{"formula": "BaCdO2", "sg": "Pnma", "case": "start: HSE06", "xc": "G₀W₀@HSE06 (with r2SCAN's spin-orbit coupling added)", "least direct gap by G0W0 from HSE06 with spin-orbit coupling [eV]": 2.97, "excess of the least direct gap over the band gap by G0W0 from HSE06 with spin-orbit coupling [eV]": 0.12}
{"formula": "In2Se3Zr", "sg": "P21/m", "case": "start: HSE06", "xc": "G₀W₀@HSE06 (with r2SCAN's spin-orbit coupling added)", "least direct gap by G0W0 from HSE06 with spin-orbit coupling [eV]": 0.70, "excess of the least direct gap over the band gap by G0W0 from HSE06 with spin-orbit coupling [eV]": 0.12}
{"formula": "smithsonite (CO3Zn)", "sg": "R-3c", "case": "start: HSE06", "xc": "G₀W₀@HSE06 (with r2SCAN's spin-orbit coupling added)", "least direct gap by G0W0 from HSE06 with spin-orbit coupling [eV]": 8.34, "excess of the least direct gap over the band gap by G0W0 from HSE06 with spin-orbit coupling [eV]": 0.89}